Compound & Case & Theory & Remark & Result \\
\hline
a free-standing (100) film of 12 cation layers cut from polar orthorhombic (Pca21) ZrO2 & polar axis c, bare & r2SCAN+rVV10 & not checked against measurements; the k-mesh can miss a band edge & ionisation potential averaged over the two faces 7.58 eV; mean electron affinity of the two faces 3.57 eV; calculated band gap Eg (counting any surface states) 4.01 eV \\
a free-standing (001) film of 2 cation layers cut from polar orthorhombic (Pca21) Hf0.5Zr0.5O2 & polar axis c, Hf and Zr in alternate planes, 1×2 cell, with 1 × (O²⁻ added on the positive face and O²⁻ taken off on the negative face) per 53 Å² cell, faces named by its polarization as cut & r2SCAN+rVV10 & not checked against measurements; the film left that phase as it relaxed, and what it became depends on the search; the k-mesh can miss a band edge & ionization energy (IE) of the surface toward which the polarization points 8.30 eV; E_vac − E_VBM at the negative polar surface 8.30 eV; electron affinity of the positive polar surface 3.96 eV; electron affinity (EA) on the face with negative polarisation charge 3.96 eV; calculated band gap Eg (counting any surface states) 4.34 eV \\
a free-standing (110) film of 3 cation layers cut from rutile (P42/mnm) TiO2 & bare & r2SCAN+rVV10 & the same calculation in HSE06 missed its lab check; the k-mesh can miss a band edge & ionisation energy from the bulk band edge (mean of both faces) 7.66 eV \\
unsupported orthorhombic GeO2(001) film (α-PbO2 type, Pbcn, 5 cation layers) & indices based on a 4.3 × 5.3 × 4.8 Å unit cell, bare surfaces & one-shot HSE06 on r2SCAN+rVV10 orbitals and geometries & this method missed its lab check; the k-mesh can miss a band edge & ionisation energy from the bulk band edge (mean of both faces) 9.90 eV \\
a free-standing (001) film of 12 cation layers cut from polar orthorhombic (Pca21) HfO2 & polar axis c, with 1 × (F⁻ added on the positive face and O replaced by F on the negative face) per 26 Å² cell & one-shot HSE06 on r2SCAN+rVV10 orbitals and geometries & not checked against measurements; the k-mesh can miss a band edge & ionization energy (IE) of the surface toward which the polarization points 7.65 eV; E_vac − E_VBM at the negative polar surface 8.03 eV; electron affinity of the positive polar surface 2.37 eV; electron affinity (EA) on the face with negative polarisation charge 2.75 eV; calculated band gap Eg (counting any surface states) 5.28 eV \\
a free-standing (110) film of 12 cation layers cut from rock salt (Fm-3m) AlN & bare & one-shot HSE06 on r2SCAN+rVV10 orbitals and geometries & this method missed its lab check; the k-mesh can miss a band edge & ionisation energy from the bulk band edge (mean of both faces) 6.12 eV \\
free-standing (01-11) film of 6 cation layers cut from hexagonal (P-3m1) La2O3 & hkl for a 3.9 × 3.9 × 6.1 Å cell, 2×1 in-plane cell, +1 H2O per face per 55 Å² & one-shot HSE06 on r2SCAN+rVV10 orbitals and geometries & this method missed its lab check; sensitive to the arrangement of H; the k-mesh can miss a band edge & ionisation energy from the bulk band edge (mean of both faces) 6.06 eV \\
isolated slab with 6 metal-atom layers built from bulk P42/nmc HfO2 in the (101) orientation & indices referred to a 3.6 × 3.6 × 5.2 Å cell, clean surfaces, 2 Nd substituting for Hf and 1 O vacancy per 45 Å² surface cell, dopants in the second cation layer from the surface & r2SCAN+rVV10 & not checked against measurements; the doped film is only metastable; the k-mesh can miss a band edge; 4f levels left out & dopant-side surface ionization potential 5.80 eV; far-side ionization potential (IP) 7.15 eV; surface electron affinity on the side of the slab closer to the dopants 2.01 eV; far-side electron affinity 3.36 eV; calculated band gap Eg (counting any surface states) 3.80 eV \\
a free-standing (001) film of 6 cation layers cut from polar orthorhombic (Pca21) HfO2 & polar axis c, 1×2 cell, with 2 × (OH⁻ added on the positive face and H⁺ added on the negative face), doped with 1 La for Hf and 1 interstitial H per 52 Å² cell, dopants in the outermost cation layer at the polarization's negative face & one-shot HSE06 on r2SCAN+rVV10 orbitals and geometries & not checked against measurements; sensitive to the arrangement of H; the k-mesh can miss a band edge & ionization energy (IE) of the surface toward which the polarization points 7.63 eV; E_vac − E_VBM at the negative polar surface 6.07 eV; electron affinity of the positive polar surface 2.47 eV; electron affinity (EA) on the face with negative polarisation charge 0.91 eV; calculated band gap Eg (counting any surface states) 5.16 eV \\
C2/m β-Ga2O3 as a free-standing (100) film of 6 cation layers & hkl for a 12.2 × 3.0 × 5.8 Å cell, 2×1 in-plane cell, +4 H2O per face per 35 Å² & r2SCAN+rVV10 & not checked against measurements; some molecules are loosely bound and turn easily; sensitive to the arrangement of H; the k-mesh can miss a band edge & ionisation potential averaged over the two faces 6.72 eV; mean electron affinity of the two faces 3.58 eV; calculated band gap Eg (counting any surface states) 3.15 eV \\
a free-standing (0001) film of 3 cation layers cut from wurtzite (P63mc) ZnO & 2×2 cell, with 1 × (O²⁻ added on the positive face and O²⁻ taken off on the negative face) per 36 Å² cell & r2SCAN+rVV10 & the same calculation in HSE06 missed its lab check; the k-mesh can miss a band edge & E_vac − E_VBM(bulk) at the positive polar surface 6.68 eV; ionisation energy I from bulk Ev at the surface with negative bound charge 6.83 eV \\
m-HfO2 (-111) slab in vacuum (P21/c, 6 cation layers) & bare slab, 2 Gd_Hf + 1 V_O per 44 Å² cell, Gd in the 2nd cation layer & r2SCAN+rVV10 & not checked against measurements; the k-mesh can miss a band edge; 4f levels left out & dopant-side surface ionization potential 6.34 eV; far-side ionization potential (IP) 6.35 eV; surface electron affinity on the side of the slab closer to the dopants 2.55 eV; far-side electron affinity 2.56 eV; calculated band gap Eg (counting any surface states) 3.78 eV \\